Computed values

crystal & system & functional & remark & ²⁷Al quadrupolar coupling constant [MHz] \\
\hline
wurtzite aluminium nitride & complex of Ge at the Al position and O at the N position (Ge$_{\mathrm{Al}}$–O$_{\mathrm{N}}$), charge +1, spin 1/2, about Cs symmetry, nucleus: Al with 4 N at 1.87 to 1.90 Å, 3.09 Å from the atom with the most spin, mean of 2 alike & DD-PBE0 on HSE06 geometries & this charge is never the stable one; the sign means little, as η is near 1 & -3.06 \\